First-principles data

* FNO on an otherwise clean Cu(111) surface, coverage 1.14 per nm², reacted: split into F (on Cu) and NO (on Cu), 1 F-N bond opened: vdW-DF2 shortest bond from adsorbate N to surface Cu 2.04 Å